Calculated properties

Mn at the coincidence interface of Ir(111) with N-terminated WC-type TaN(0001), one solute atom per 1.02 nm², matched at 16:13 surface cells, rotated by 13.9°, TaN strained by 2.7% and 2.7% | r2SCAN (remark: not checked against measurements; an idealized interface, with no sites tried inside the TaN; the fracture surfaces are metastable) | surface segregation energy E_seg^surf relative to substitution in bulk Ir, solute on the TaN fracture surface (negative if bound): -0.49 eV
gaseous Pt(C2H4)(CO)3, name: tricarbonyl(ethylene)platinum | binary-encounter-Bethe (BEB) theory on G0W0 levels//ωB97X-D3(BJ) (remark: not checked against measurements) | total cross section for ionization by electron impact at 70 eV: 21.4 Å² | total cross section for ionization by electron impact at 100 eV: 21.2 Å² | total cross section for ionization by electron impact at 200 eV: 17.5 Å² | total cross section for ionization by electron impact at 500 eV: 10.6 Å² | total cross section for ionization by electron impact at 1000 eV: 6.53 Å²
amorphous indium gallium zinc oxide with an atomic ratio of In:Ga:Zn = 10:1:1, O atom (bonded to 3 In and 1 Zn; 3.33 Å from the defect) at interstitial H (charge -1; as H on metal; nearest metals In at 1.7 Å, Zn at 2.2 Å, Ga at 3.0 Å, In at 3.1 Å and In at 3.5 Å) | r2SCAN (remark: such values missed their lab check; a learned potential made the glass; usually not the lowest form at this charge; includes a lasting rearrangement of the glass) | ¹⁷O QCC (C_Q): 2.42 MHz | EFG tensor asymmetry: 0.24
elementary step Ir(acac)2* + H* → Ir(acac)* + acacH* over Ir(100), Hacac: acetylacetone (enol), acac: acetylacetonate | harmonic transition-state theory on RPBE//rev-vdW-DF2 (remark: the saddle is only one stage's, and another may be higher; the barrier may be far too high, as the path may not begin at the reactant's lowest pose; DFT didn't follow the whole path; the saddle is mainly another motion than the bond's breaking) | log10 k_fwd (s⁻¹ per site, unit coverages) at 200 °C: -8.9 | log10 k_fwd (s⁻¹ per site, unit coverages) at 300 °C: -5.1 | log10 k_fwd (s⁻¹ per site, unit coverages) at 400 °C: -2.5 | log10 of the reverse rate constant in s⁻¹ at 300 °C, per site at unit coverages: -4.5
Te-substituted Si₃Ge (P-4m2, 3.12% of Ge atoms replaced, dopant density 3.8×10²⁰ cm⁻³), non-SOC calculation, ordered alloy host at its undoped r2SCAN lattice constants, periodic neutral impurity array | HSE06 on r2SCAN geometries (remark: not checked against measurements; the sampled k-points may miss some valleys) | Fermi level referenced to the CBM in the charged, jellium-compensated undoped cell with as many conduction electrons: 0.424 eV
α-AlF₃(01-12) at its fivefold-coordinated site, ligand transfer F* + BCl3 → Cl* + BFCl2, which hands Cl to a top Al atom (originally bonded to 5 F; already with 2 Cl in place of as many F), A = 1.92 nm² per surface cell | r2SCAN+rVV10 (remark: not checked against measurements; other bonds change too; the ligand ends on another atom) | energy of reaction between the separated reactants and the separated products: -0.35 eV
Hf_Mo with adjacent adsorbed H in monolayer 2H-MoTe₂ without substrate | rev-vdW-DF2 (remark: the same atoms are lower as another defect; not checked against measurements) | binding energy Eb (neutral defects, positive means attraction): 1.18 eV
Al₂O₃ film on the In-terminated InP(001) substrate, In atom (bonded to 1 O at 2.16 Å and 2 P at 2.60 to 2.68 Å; 0.0 Å from the defect's centre; 0.4 Å into the InP from the interface) at an In dangling bond (backed by two P and one O) (charge 0; spin moment 1 μB; 0.4 Å into the InP from the interface) in a stack | HSE06 (remark: one small model of the interface) | In IAO charge (ground state): 0.51 e
pristine Co(0001), C atom (bonded to 2 H and 2 C; one of 2 alike) of intact adsorbed butanal, adsorption density 1.19 nm⁻² | PBEsol ΔSCF on r2SCAN+rVV10 geometries (remark: not checked against measurements; the hole is probably overscreened in this small cell; a charge-transfer final state, so the main line may lie higher) | core-level C 1s binding-energy shift (relative to C bonded to 2 H and 2 C in gaseous butanal, a mean over 2 such atoms, after adding the adsorbate-free surface's work function): -1.04 eV
unpassivated (110) face of rutile-structured GeO₂, ordered monolayer of the sulfonic acid C18H38O3S (R-SO3H → RSO3* + H*, R = octadecyl, H* on a surface anion), 2.8 molecules per square nanometre, with 1 in the computational cell | optB88-vdW on rev-vdW-DF2 geometries (remark: this kind of calculation missed its lab check; sensitive to the slab's thickness; such changes were mostly too negative) | surface-dipole contribution to the work function change on coating (vacuum-level step, no band bending): -1.91 eV
reaction AlH2(iPr-amd)* → AlH(iPr-amd)* + H* on Al-terminated NiAl(100), iPr-amd: N,N'-diisopropylacetamidinate | harmonic transition-state theory on rev-vdW-DF2 (remark: this method missed its lab check on barriers; the barrier may be far too high, as the path may not begin at the reactant's lowest pose) | log10 of the forward rate constant in s⁻¹ at 200 °C: 7.7 | log10 of the forward rate constant in s⁻¹ at 300 °C: 8.7 | log10 of the forward rate constant in s⁻¹ at 400 °C: 9.4 | log10 of the reverse rate constant in s⁻¹ at 300 °C, per site at unit coverages: 7.0 | log10 of the reaction probability per incident gas molecule at 300 °C: 0.0
MgO [Fm-3m], B on Mg's site, charge +1, C3v symmetry, local vibrational mode: the 3rd highest of 3 | HSE06 at r2SCAN's lattice (remark: its lab check passed, but had no case like this) | harmonic vibrational wavenumber: 761 cm-1